First-principles data

## Cd₄Br₅Cl₃ (No. 6)
MS1 results
remark: doubtful: it includes the strain energy of another functional's geometry
enthalpy of mixing ΔH_mix from the R3̄m end members CdBr₂ and CdCl₂: 2.028 meV/atom